## amorphous SiO2 with 4.1 OH per nm², band of the antisymmetric C-H stretch of CH3 bonded to C (5 modes per cell) at the reacting site before the step O-H* + O-Hf(NEtMe)3* → (O)2Hf(NEtMe)2* + HNEtMe (earlier: Hf(NEtMe)4 binds at O-H and loses NEtMe as HNEtMe), 1.5 nm² cell
rev-vdW-DF2 results
remark: not checked against measurements; one small patch, and a learned potential made the glass
infrared intensity per cell for polarization perpendicular to the surface: 32 km/mol

## otherwise hydrogen-saturated 2×1 silicon (001) surface, band of the Si-H stretch of SiH bonded to Ge and two Si (one mode per cell) at the reacting site after the step GeH4(g) → GeH3* + H* (at the two atoms of one dimer (bare Si and bare Ge)), simulation cell of 2.4 nm²
PBEsol results
remark: not checked against measurements; the product may have lower forms; rough, from few k-points
IR band intensity per simulation cell (sum over both field directions parallel to the surface): 56 km/mol